Calculated properties

[r²SCAN + T-matrix and Boltzmann transport] rocksalt MgO, point defect Cu_Mg, neutral, 1 unpaired electron, 1e20 defects/cm³ (remark: this method missed its lab check; leaves out scattering by the defect's spin or reorientation): avg. phonon-defect relaxation rate 1/τ_def (f = 2 THz) = 5.0 ns⁻¹, avg. phonon-defect relaxation rate 1/τ_def (f = 3 THz) = 34 ns⁻¹, avg. phonon-defect relaxation rate 1/τ_def (f = 4 THz) = 110 ns⁻¹, avg. phonon-defect relaxation rate 1/τ_def (f = 6 THz) = 220 ns⁻¹, avg. phonon-defect relaxation rate 1/τ_def (f = 8 THz) = 60 ns⁻¹, avg. phonon-defect relaxation rate 1/τ_def (f = 12 THz) = 58 ns⁻¹
[r²SCAN on HSE06 geometries] rutile (TiO2), point defect Os_Ti, charge +1, spin 3/2, about D2h symmetry, nucleus: Os with 6 O at 1.94 to 1.96 Å, part of the defect and with the most spin (remark: transition-metal guests' couplings missed their lab check; the orbital term is left out, and may be large; the isotropic part lacks core polarization; in a test radical the isotropic part was over 25% off the all-electron value): ¹⁸⁹Os hyperfine anisotropy (A_∥ − A_iso)/2 = -1.63 MHz
[DFT-HSE06] wurtzite GaN, B_Ga-Sc_Ga pair, charge +1, spin 1/2, about Cs symmetry, nucleus: Ga with 4 N at 1.94 to 1.95 Å, 3.49 Å from the atom with the most spin (remark: the isotropic part lacks core polarization): gallium-69 contact hyperfine constant = -9.01 MHz, ⁶⁹Ga anisotropic hyperfine parameter b (A∥ = a + 2b) = 0.47 MHz
[HSE06 on r²SCAN geometries] amorphous ternary oxide containing indium and gallium in a mole ratio of 1 to 1, Ga atom (bonded to 5 O; 3.34 Å from the defect) at an O vacancy with one H 2.1 Å away (charge -1; as H on metal; the missing O was bonded to 1 In and 2 Ga; the metals nearest to the vacant site are Ga at 1.4 Å, In at 1.7 Å, Ga at 2.5 Å, Ga at 3.4 Å and Ga at 3.4 Å) (remark: such values missed their lab check; a learned potential made the glass; the structure isn't a minimum in HSE06; metals trap two of the electrons, and in HSE06 such forms are almost never as stable as charge +1): NQCC C_Q for Ga-71 = -8.0 MHz
[DFT-r2SCAN] L1₂ Al3Sc Σ11 (113)[1-10] symmetric tilt grain boundary with Mo replacing Sc, 0.9 solute atoms per nm² (remark: not checked against measurements): E_seg (best site, relative to the matching site in bulk Al3Sc, negative if bound) = -0.83 eV
[ωB97M-V/SMD//B3LYP-D4] HCl attack on a GeH2(OH)-SeGeH3 cluster representing GeSe with Ge–Se bond rupture in aqueous medium, 3 further explicit waters, etchant at 1 mol/L, its parts already together, associative path (remark: this method missed its lab check; no saddle was found, so a constrained structure stands in for it): G_rel of the 1st TS (forming Ge–Cl bond, 25 °C, zero at separated reactants) = 47.0 kJ mol⁻¹
[HSE06 (relaxed in HSE06)] interstitial oxygen in low-density amorphous InGaZnO4 (5.53 g/cm³), at a site where it rests at charge 0 as a peroxide ion, with O bonded to Zn at 2.06 Å, Ga at 2.28 Å, In at 2.38 Å, and O bonded to Zn at 2.01 Å, In at 2.19 Å (remark: a learned potential made the glass; not checked against measurements, and a related check on crystals missed; the RPA puts such levels lower in energy; one site in one model): (0/-2) CTL below the CBM = 0.91 eV
[r²SCAN+rVV10] LiF(100), reaction Li* + en(g) → Li(en)* (en = ethylenediamine) at a top Li atom (originally bonded to 5 F), 1.18 nm² cell (remark: not checked against measurements): ΔE of ligand uptake = -0.75 eV
[LAK on r²SCAN geometries] amorphous ternary oxide containing indium and gallium in a mole ratio of 1 to 2, Ga atom (bonded to 5 O at 1.84 to 2.19 Å), defect-free, quenched sample 7 (remark: such values missed their lab check; a learned potential made the glass): NQCC C_Q for Ga-71 = 36.3 MHz
[HISS] β-Ga2O3 [C2/m], interstitial O, net spin 1 μB at charge +1 and 0 μB at charge 0 (remark: this method missed its lab check): (+1/0) CTL above the VBM = 1.99 eV, (+1/0) CTL below the CBM = 3.40 eV
[transition-state theory on r²SCAN+rVV10 with rev-vdW-DF2's prefactor] a single Os adatom on bare θ-TaN(0001), ending in Ta (remark: this method missed its lab check on barriers; the program warned about an electronic state; the slab's magnetism may be an artefact): k_hop per path along the easiest direction (T = 25 °C) = 25000 s⁻¹, k_hop per path along the easiest direction (T = 100 °C) = 990000 s⁻¹, k_hop per path along the easiest direction (T = 250 °C) = 6.5e+07 s⁻¹, k_hop per path along the easiest direction (T = 400 °C) = 6.6e+08 s⁻¹
[r²SCAN on HSE06 geometries] rutile GeO2 [P42/mnm], point defect Co_Ge, charge -2, spin 3/2, about D2h symmetry: total spin-up minus spin-down population of the Co atoms = 2.66 electrons, total spin-up minus spin-down population of the Ge atoms = 0.02 electrons, total spin-up minus spin-down population of the O atoms = 0.32 electrons
[ωB97X-D3(BJ)] gaseous Fe(chd)(CO)3⁺, doublet, cation of: tricarbonyl(1,3-cyclohexadiene)iron: Hirshfeld partial charge on iron = 0.09 e, Hirshfeld charge on the 1,3-cyclohexadiene ligand = 0.50 e, lowest CO ligand charge (Hirshfeld) = 0.12 e, maximum Hirshfeld ligand charge q_max(CO) = 0.15 e, Hirshfeld spin density on Fe = 0.83, Hirshfeld spin population on the 1,3-cyclohexadiene ligand = 0.11
[DFT-PBEsol] β-phase Si3N4 (0001) surface with areal densities of 6.0 NH2/nm² and 6.0 NH/nm², band of the Si-N stretch of NH2 bonded to Hf and Si (one mode per cell) at the reacting site after the step N-Hf(NH2)(NMe2)2* + NH3 → N-Hf(NH2)2(NMe2)* + HNMe2 (earlier: Hf(NMe2)4 binds at N-H and loses NMe2 as HNMe2, then NH3 replaces the grafted group's NMe2 with NH2, releasing HNMe2), 1.5 nm² cell (remark: such values missed their lab check in r2SCAN+rVV10; another conformer than in r2SCAN+rVV10; the product may have lower forms): harmonic wavenumber = 775 1/cm
[r²SCAN on r²SCAN+rVV10 geometries] (101) surface of α-cristobalite SiO2 bearing 2.4 trimethylsiloxy and 2.4 OH groups per square nanometer, C atom (in a molecule with no bond to the surface; bonded to N and 3 C; one of 2 alike) of intact adsorbed W(NtBu)2(NMe2)2, coverage 0.61 per nm² (remark: one of several forms of this termination): atoms-in-molecules (AIM) charge on C in the ground state = 0.50 e, C Bader charge (core-hole state, incl. hole charge) = -0.63 e, screening electrons gained by the adsorbate with the core hole (Bader count, which overstates charge transfer) = 0.04
[PBEsol ΔSCF on r²SCAN+rVV10 geometries] bare W(110), F atom (bonded to 2 W of the surface; one of 2 alike) of the adsorbed product of the step WF5* → WF4* + F* (earlier: WF6 dissociates at its bond to F), coverage 0.88 per nm² (remark: its lab check passed, but had no case like this; the product may have lower forms): binding energy of the F 1s photoemission line (zero at the Fermi level, calibrated using one measured line) = 684.58 eV